Simulation summary

When Zn3(PO4)2 (zinc orthophosphate) in P21/c, No. 14 is calculated with r2SCAN meta-GGA, the Eb (hydrogenic donor) is 113.97 meV, the aB* of a hydrogen-like donor is 7.7 Å and the static permittivity εs in the screened Coulomb potential of a point charge is 8.5.